formula & space group & system & method & remark & formation enthalpy [eV/atom] \\
\hline
Fe$_4$Co & I4/m, No. 87 & - & PBEsol & - & -0.01 \\
MoWRu$_4$Co$_2$ & P-6m2, No. 187 & superlattice, 1/1 stacking & revPBE & - & 0.14 \\
BaSrTaSnO$_6$ & P4mm, No. 99 & superlattice, 1/1 stacking & MACE-MPA-0 (machine-learned potential) & - & -2.70 \\
TaInSe$_2$ & P-6m2, No. 187 & - & PBEsol & - & -0.66 \\
YMnCo & Imma, No. 74 & - & RPBE & doubtful: it includes the strain energy of another functional's geometry & -0.04 \\
RbLaHfZrO6 & Amm2 & 2 + 2 superlattice & PBEsol & doubtful: it includes the strain energy of another functional's geometry & -3.41 \\
CoPd$_2$Ni$_2$ & R3m, No. 160 & - & PBEsol & - & 0.08 \\
NbMoSSeTe$_2$ & P3m1, No. 156 & superlattice, 1/1 stacking & PBE & doubtful: it includes the strain energy of another functional's geometry & -0.57 \\
LaYGe$_4$ & P6/mmm, No. 191 & superlattice, 1/1 stacking & PET-OMat-S (machine-learned potential) & - & -0.58 \\
Sn2Pb2Se2TeS & P4/mmm & 3 + 3 superlattice & r²SCAN & - & -0.46 \\
MgZnSnSiO6 & R3 & 1 + 1 superlattice & MACE-MPA-0 (machine-learned potential) & - & -2.18 \\
HfVAl$_2$Sb$_2$ & F222, No. 22 & - & r²SCAN & doubtful: it includes the strain energy of another functional's geometry & -0.13 \\
Hf$_2$TiSnC$_2$O$_2$ & Pm, No. 6 & superlattice, 2/2 stacking & LAK & doubtful: it includes the strain energy of another functional's geometry & -1.42 \\
ordered PbGe$_{0.5}$Sn$_{0.5}$ & P3m1, No. 156 & - & PBE & - & 0.23 \\
TiW$_2$ & Fmmm, No. 69 & - & PET-OMat-S (machine-learned potential) & - & -0.03 \\
PbSiSnGe & Pm, No. 6 & superlattice, 2/2 stacking & TPSS & doubtful: it includes the strain energy of another functional's geometry & 0.28 \\
MoWN2 & P3m1 & 2 + 2 superlattice & PET-OMat-S (machine-learned potential) & - & -0.39 \\
indium monosulfide & - & freestanding sheet & PBE+D3(BJ) & - & -0.55 \\
GaAlSbAs & Pm, No. 6 & superlattice, 1/1 stacking & PBEsol & doubtful: it includes the strain energy of another functional's geometry & -0.21 \\
Zn2SeTe & Pmn21 & - & SCAN & doubtful: it includes the strain energy of another functional's geometry & -0.60 \\
AlGaNP & Pc & 2 + 2 superlattice & PBE & - & -0.43 \\
EuIn$_2$SiGe & P4mm, No. 99 & superlattice, 1/1 stacking & PET-OMat-S (machine-learned potential) & - & -0.08 \\
HfZrNbN$_3$ & P3m1, No. 156 & - & PBE & - & -1.46 \\
Fe$_4$PdPtNi$_2$ & P4/mmm, No. 123 & superlattice, 1/1 stacking & PBEsol & - & -0.10 \\
Co$_2$Ir$_2$NiCu$_3$ & P1, No. 1 & superlattice, 2/2 stacking & PBE & - & 0.12 \\
TiTaNbC$_3$ & P3m1, No. 156 & - & r²SCAN & - & -0.86 \\
HfNbC$_2$ & P-6m2, No. 187 & - & MACE-MPA-0 (machine-learned potential) & - & -0.56 \\
TaWCN & P3m1, No. 156 & superlattice, 2/2 stacking & LDA & - & -0.21 \\
HfTiGe2Si2 & F222 & 1 + 1 superlattice & PBE & - & -0.44 \\
ZrSnGeSiO$_8$ & Pm, No. 6 & superlattice, 2/2 stacking & PBEsol & - & -2.33 \\
MgZnSi$_2$O$_6$ & P2/m, No. 10 & superlattice, 2/2 stacking & revPBE & doubtful: it relaxed to a cell whose proportions differ from the given one's by over 8% & -2.13 \\
Al$_3$PSbAs & Pmm2, No. 25 & superlattice, 2/2 stacking & PBEsol & - & -0.34 \\